- InGaZnO4 (amorphous, low density, 5.24 g/cm³), In atom (with a share of the trapped electrons; neighbours O at 2.13, 2.29 and 2.50 Å; nearest metal Zn at 3.02 Å; 3.78 Å from the defect) at interstitial H (charge -1; as a hydroxyl; nearest metals Zn at 2.5 Å, In at 2.7 Å, In at 2.9 Å, Zn at 3.0 Å and In at 3.4 Å): r2SCAN (remark: such values missed their lab check, which had only other elements; a learned potential made the glass; the structure isn't a minimum in HSE06; it may ionize in a larger cell; metals trap two of the electrons, and in HSE06 such forms are almost never as stable as charge +1) C_Q (e²qQ/h) of ¹¹⁵In -365 MHz, EFG tensor asymmetry 0.55